pristine ruthenium (0001) substrate, surface Ru atom (bonded to 9 Ru, and to F of the adsorbate; level with the adsorbate-free surface's top heavy atom; one of 3 alike) beside adsorbed atomic F, at a coverage of 0.99/nm² by r2SCAN+rVV10 => lower end of the Ru–Ru bond-length range 2.58 angstrom, length of the longest ruthenium–ruthenium bond 2.73 angstrom, d(Ru–F_ads) 2.26 angstrom